IrSbTe (#29)
functional: HSE06@PBE
calculated bandgap energy: 1.10 eV

IrInBi (F-43m), (110) surface, 9.1 Å film
functional: DFT-LDA
DOS within ~0.2 eV of EF: 0.558 states/eV per atom